KMoF4 in P21/c | r2SCAN | max. atomic moment 1.16 μ_B | magnetisation μ0M 0.00 T
BiRhTe in P213, temperature: 600, bands: hse06, carriers: electrons, doping: 19 | phonons at Γ and the response to a field (r²SCAN) | ε_static as supplied to AMSET 41.4 | ħω_po 20 meV
(010)-oriented Li2Cd3GeTe3SeS2 surface in P1 | r²SCAN+rVV10 | γ_surf 0.37 J/m2
Ge3SiS8 in P-4, (112) surface | r²SCAN+rVV10 | γ_surf 0.67 J/m2